{"formula": "Na2RaSiO4", "sg": "I-42m", "xc": "r2SCAN", "first-step mass uptake from ice [%]": 2.0}